1. dihafnium sulfide (P6$_3$/mmc, no. 194), under biaxial strain of +0.75% in the (0001) plane: HSE lowest zone-centre optic mode frequency (negative when imaginary) 81.49 cm⁻¹
2. Sc$_6$CoNi$_3$Zn$_2$ (I4mm, no. 107): GGA-PBEsol lowest zone-centre optic mode frequency (negative when imaginary) 80.45 cm⁻¹
3. Y2AsO2 (I4/mmm): r²SCAN lowest zone-centre optic mode frequency (negative when imaginary) 66.39 cm⁻¹
4. ordered Cd$_{0.625}$Hg$_{0.375}$S (P3m1, no. 156), under biaxial strain of -3% in the (0001) plane: GGA-PBEsol lowest zone-centre optic mode frequency (negative when imaginary) 15.34 cm⁻¹
5. MoTiCN (P2/m): PET-OMat-S (machine-learned potential) lowest zone-centre optic mode frequency (negative when imaginary) -254.0 cm⁻¹
6. MnAu$_5$ (P-62m, no. 189), under an applied pressure of 9 GPa: GGA-PBEsol lowest zone-centre optic mode frequency (negative when imaginary) 61.59 cm⁻¹
7. PdP2O6 (Pmna): GGA-PBEsol lowest zone-centre optic mode frequency (negative when imaginary) 42.77 cm⁻¹
8. gold diantimonide (Pnnm, no. 58): PET-OMAD-S (machine-learned potential) lowest zone-centre optic mode frequency (negative when imaginary) 37.20 cm⁻¹